First-principles data

According to r²SCAN, InGa2Sn3 in Pn-3m has a density of states at the Fermi level with spin-orbit coupling of 0.49 per eV per atom.
At the r²SCAN level, Co5Ta4 in No. 139 shows a total ms (with SOC) of 4.27 μB per formula unit.
According to r²SCAN, LaYBiO2 in I4mm has a magnitude of the O quadrupole coupling constant of 0.742 MHz and a highest nuclear quadrupole resonance frequency of oxygen of 0.219 MHz.
According to r²SCAN, F5KNaNbO in No. 129 has a 2p-projected electron count per F site in the occupied bands of 5.6 and a F 2p-band center vs. VBM (occupied states) of -2.14 eV.
According to r²SCAN+rVV10, BeK2Se4Sn in No. 82 has an EFG tensor eigenvalue Vzz for Se of 30.8 ×10²¹ V/m² and an asymmetry parameter of the electric field gradient at Se of 0.27.
According to r²SCAN, YbRuIrSi2 in I-4m2 has a worst-axis resistivity scaling figure of merit ρ0 × λ of 18.8 ×10⁻¹⁶ Ω m² and a spin polarisation of the current of 47 %.
According to r²SCAN, RhIrZnSn in F-43m has a mean Bader effective charge QB of Rh of -0.53 e, a mean Bader effective charge QB of Ir of -1.02 e, a mean Bader effective charge QB of Zn of 0.60 e and a mean Bader effective charge QB of Sn of 0.95 e.
According to r²SCAN+rVV10, Te3Se4 in C2/m has a ρ_calc of 5.48 g/cc.
According to r²SCAN, PdRhSi in No. 216 has a D(EF) of 0.39 per eV per atom.
According to r²SCAN + spin-orbit coupling, HgP2Sr2 in No. 36 has a valence-band spin-splitting energy of 0.00 meV, a valence-band linear Rashba/Dresselhaus spin-splitting coefficient of 0.28 eV Å, a CB spin splitting of 0.00 meV and a spin-splitting parameter α of the conduction band of 0.12 eV Å.
At the r²SCAN level, Cu2Au8Sn in C2/m shows an avg. Im ε_inter for λ from 800 to 2500 nm of 47.
At the r²SCAN level, ScYZn in No. 62 shows a mean Bader effective charge QB of Y of 1.32 e, a mean Bader effective charge QB of Sc of 1.10 e and a mean Bader effective charge QB of Zn of -2.42 e.
According to r²SCAN, B2Na2O5Zn in No. 15 has a 3d-projected electron count per Zn site in the occupied bands of 9.9, a Zn 3d-band center vs. VBM (occupied states) of -4.00 eV, a 2p-projected electron count per B site in the occupied bands of 1.1, a B 2p-band center vs. VBM (occupied states) of -4.50 eV, a 2p-projected electron count per O site in the occupied bands of 5.1 and an O 2p-band center vs. VBM (occupied states) of -2.80 eV.
According to r²SCAN+rVV10, Br5Rb2Sb in No. 107 has a volume of 36.3 A^3/atom.
At the r²SCAN+U+rVV10 level, RbTl2CuBr5 in I4cm shows a mean Bader effective charge QB of Rb of 0.86 e, a mean Bader effective charge QB of Tl of 0.72 e, a mean Bader effective charge QB of Cu of 0.69 e and a mean Bader effective charge QB of Br of -0.60 e.
At the r²SCAN level, HfZrAs2Se2 in Imm2 shows a magnitude of the Zr quadrupole coupling constant of 13.4 MHz, a highest nuclear quadrupole resonance frequency of zirconium of 3.88 MHz, an EFG tensor eigenvalue Vzz for As of 21.4 ×10²¹ V/m², an asymmetry parameter of the electric field gradient at As of 0.39, a magnitude of the As quadrupole coupling constant of 161 MHz and a highest nuclear quadrupole resonance frequency of arsenic of 82.3 MHz.